Computed values

Formula	Symmetry	Case	Theory	Remark	Result
FeSi	Pm-3m	Sn substituting for Fe, 6.25% Sn	MS-B86bl	-	density of states N(E) averaged over approximately E_F ± 0.4 eV 0.430 states/eV per atom; DOS spin polarization near E_F 33.08 %; total magnetization of the cell 1.47 μB; maximum local spin moment 0.623 μB
Fe3Pd4Ni	No. 12	ruthenium replacing iron (Ru_Fe) (next to 4 Fe and 8 Pd), 1 out of 12	r2SCAN+rVV10	-	density of states N(E) averaged over approximately E_F ± 0.4 eV 0.669 states/eV per atom; DOS spin polarization near E_F -57.73 %; total magnetization of the cell 46.03 μB; maximum local spin moment 3.487 μB
L21 TiCu2Al	-	silver replacing aluminum (Ag_Al), 1 out of 8	PBEsol	-	density of states N(E) averaged over approximately E_F ± 0.4 eV 0.401 states/eV per atom
BaSi2	No. 166	-	PBEsol	-	density of states N(E) averaged over approximately E_F ± 0.4 eV 0.371 states/eV per atom
Y6P5As	No. 12	neutral phosphorus vacancy (V_P) (site 1 of 3), 36 atoms per supercell	r2SCAN+D3(BJ)-ATM	-	density of states N(E) averaged over approximately E_F ± 0.4 eV 0.181 states/eV per atom
Ca2Ni12P7	No. 174	magnesium replacing calcium (Mg_Ca) (15-fold site), 1 out of 4	r2SCAN	-	density of states N(E) averaged over approximately E_F ± 0.4 eV 0.524 states/eV per atom
Mg4In2N	No. 141	neutral nitrogen vacancy (V_N), 28 atoms per supercell	r2SCAN	-	density of states N(E) averaged over approximately E_F ± 0.4 eV 0.229 states/eV per atom
CoSi4	P3121	Ge substituting for Si (site 2 of 3), 1 in 24	HISS	-	density of states N(E) averaged over approximately E_F ± 0.4 eV 0.166 states/eV per atom
AuSn3	C2	neutral Au vacancy (site 2 of 3), 32-atom cell	r2SCAN	-	density of states N(E) averaged over approximately E_F ± 0.4 eV 0.415 states/eV per atom
Y3Ag3Ga8	No. 12	titanium replacing yttrium (Ti_Y) (17-fold site), 1 out of 6	r2SCAN	doubtful	density of states N(E) averaged over approximately E_F ± 0.4 eV 0.309 states/eV per atom; DOS spin polarization near E_F 17.02 %; total magnetization of the cell 1.425 μB; maximum local spin moment 1.299 μB
AlB2-type YSi2	-	-	HSE06	-	density of states N(E) averaged over approximately E_F ± 0.4 eV 0.461 states/eV per atom
Pt3S2Se2Te2	No. 156	nitrogen replacing sulfur (N_S) (site 2 of 2), 1 out of 8	r2SCAN+SOC	-	density of states N(E) averaged over approximately E_F ± 0.4 eV 0.248 states/eV per atom
MgRh2BiO6	No. 146	neutral oxygen vacancy (V_O) (3-fold site), 40 atoms per supercell	PBEsol	doubtful: the average over energy may be far from the value at the Fermi level itself, and can even change the other way	density of states N(E) averaged over approximately E_F ± 0.4 eV 0.352 states/eV per atom
PdNiGe	No. 129	bismuth replacing palladium (Bi_Pd), 1 out of 8	optB88-vdW	-	density of states N(E) averaged over approximately E_F ± 0.4 eV 0.406 states/eV per atom
Ba3Mg4La	No. 123	yttrium replacing lanthanum (Y_La), 1 out of 4	r2SCAN+D3(BJ)-ATM	-	density of states N(E) averaged over approximately E_F ± 0.4 eV 0.933 states/eV per atom
IrZnGa4	No. 140	neutral hydrogen interstitial (H_i), 24 atoms per supercell	HISS	-	density of states N(E) averaged over approximately E_F ± 0.4 eV 0.283 states/eV per atom